LDA+U predicts that the (001) surface of YFeF6 [Fm-3m] (8.2 Å film) has an electron affinity (EA) of 5.89 eV. HSE06 predicts that the InAlBP₃ (010) surface [Imm2] (9.2 Å thick) has an electron affinity (EA) of 4.87 eV. HSE03 predicts that the scheelite-type LiBiF₄ (101) surface (9.6 Å thick) has an electron affinity (EA) of 1.54 eV. HSE03 gives the Cu₂CdGeS₃Se (010) surface [Cm] (3.9 Å thick) an electron affinity (EA) of 3.70 eV. HSEsol predicts that the ordered Cd₀.₈Hg₀.₂Se (100) surface [I4̄m2] (6.5 Å thick) has an electron affinity (EA) of 4.11 eV. rVV10 gives a 2D slab of WSTe [R3m] (2-layer-thick film) (remark: doubtful) an electron affinity (EA) of 3.26 eV. LDA gives the (010) surface of AgTlS [Pnma] (8.7 Å film) an electron affinity (EA) of 4.07 eV. PBEsol gives the LaCu₂InO₄ (112̄0) surface [P3̄m1] (5.4 Å thick) an electron affinity (EA) of 3.60 eV. PBEsol+D3 gives the ordered Cd₀.₆Hg₀.₄Te (100) surface [Imm2] (6.9 Å thick) an electron affinity (EA) of 3.80 eV. PBEsol gives neutral v(Zr) (next to 4 S and 2 Se) in a sheet of Zr₃S₂Se₄ (cell size N_atoms = 27) (remark: doubtful) an electron affinity (EA) of 4.82 eV. r²SCAN predicts that the (100) surface of AgCuAl2S4 [I-42m] (5.3 Å film) has an electron affinity (EA) of 4.88 eV. r²SCAN predicts that a 2D slab of PtPd₂Te₃Se₃ (remark: doubtful) has an electron affinity (EA) of 4.17 eV. r²SCAN predicts that the Zn₂Sn₂GeO₈ (100) surface [C2/m] (5.2 Å thick) has an electron affinity (EA) of 4.69 eV. HSE06 predicts that the UBi₂O₆ (112̄0) surface [P3̄m1] (7.7 Å thick) has an electron affinity (EA) of 2.99 eV. r²SCAN gives the ordered HgSe₀.₂Te₀.₈ (100) surface [I4̄] (10.2 Å thick) an electron affinity (EA) of 3.99 eV. r²SCAN gives the Ba₂Se₃ (110) surface [I4₁md] (10.7 Å thick) an electron affinity (EA) of 3.52 eV. PBEsol predicts that the CsLiSeO₄ (110) surface [F4̄3m] (8.6 Å thick) has an electron affinity (EA) of 3.06 eV. WC predicts that the ordered Si₀.₅Sn₀.₅ (001) surface [P4₃22] (11.9 Å thick hydrogen-passivated film) has an electron affinity (EA) of 3.78 eV. HSE06 predicts that the LiCaAs (001) surface [Pnma] (3.9 Å thick) has an electron affinity (EA) of 1.63 eV. WC predicts that the BeZnTe₂ (110) surface [I4̄2d] (8.3 Å thick) has an electron affinity (EA) of 3.01 eV. HSE06 gives the (11-20) surface of HgZn2S2Se [R3m] (3.9 Å film) an electron affinity (EA) of 3.36 eV. PBEsol gives the (100) surface of CsBeF3 [P212121] (7.2 Å film) an electron affinity (EA) of 0.76 eV. MVS predicts that the NaSnF₂Br (010) surface [P2₁/m] (6.1 Å thick) has an electron affinity (EA) of 1.58 eV. r2SCAN+D4+SOC gives the LaOH (112̄0) surface [R3̄m] (4.0 Å thick) an electron affinity (EA) of 1.01 eV.